DFT results

* BaZn2B2O6 (P-1), Ag_Zn, sublattice concentration 1/6: r²SCAN unit-cell parameter a 4.988 Å, b-axis length 5.116 Å, c 6.952 Å, ⟨d⟩ from the doped site to its 4 NNs 2.245 Å, ΔV_atom/V_atom 0.278 %
* Ti4C2SbP (P-6m2), Sb_P^0, supercell size: 32 atoms, reference: pure elements: r²SCAN formation enthalpy 2.4 eV
* TaMo7 (R-3m): PBEsol softest optical mode frequency at q = 0 (negative if unstable) 144.1 1/cm
* C14 Laves phase Mg2Eu, (10-10) slab, film thickness 5.4 Å: HSE06 (remark: doubtful: it includes the strain energy of another functional's geometry) surface energy σ 0.6 J/m^2
* ZnO (P3m1), Cd substituting for Zn (site 6 of 6), 1 in 18: PBEsol energy of substitution 1.1 eV
* Cd2ZnSeTe2 (Cm), (010) surface, 4.4 Å film: LDA ionization potential (IP) 5.6 eV
* VW2 (I4/mmm): vdW-DF-cx theoretical band gap E_g 0.0 eV
* manganese(II) oxide (R-3m), Fe_Mn, 1-in-14 doping, with -3.6% equibiaxial strain parallel to (0001): PBEsol total spin moment per cell 1 Bohr magnetons, maximum spin magnetic moment on a single atom 4.248 Bohr magnetons
* Nb2TiGe2 (P4/mbm): PBEsol electronic DOS in a window of about ±0.4 eV centered on the Fermi energy 0.427 states/eV per atom
* strontium orthogermanate (P21/m): rigid-ion Morse (force field) V/N 17 A^3/atom
* TiRu6Si5 (Cmmm): PET-OMat-S (machine-learned potential) softest optical mode frequency at q = 0 (negative if unstable) 77.21 1/cm
* YFe2Ga2C (P4/mmm), Ga_Fe^0, 24-atom host supercell: PBEsol+DMFT largest long-lived d-shell local moment in the paramagnetic state 0.494 Bohr magnetons, maximum instantaneous local moment of a d shell 1.787 Bohr magnetons
* LaMnSbO6 (P312), (11-20) slab, film thickness 7.7 Å: vdW-DF-cx net spin moment 0.3 Bohr magnetons per atom
* In4P3As (R3m), (11-20) slab, film thickness 8.4 Å: HSE12 ionization potential (IP) 5.7 eV
* Ir2CoZn, (110)-cut slab, approximately 8 Å thick, with Ni on the outermost Co sites: PBEsol WF 5.2 eV
* nickel perrhenate (P-3m1), 2D sheet, layer count 2: r2SCAN+rVV10 ionization potential (IP) 8.1 eV